Computed values

compound; space group; system; method; result
monoclinic ordered LaTa0.5Nb0.5O4; P2, #3; uniaxial strain ∥ [001]: -0.5%; GGA-PBEsol; calculated energy gap 3.5 eV
orthorhombic ordered Ba0.5Sr0.5ZrO3; Pmm2, #25; -; SevenNet-0 (machine-learned potential); compression modulus 144 GPa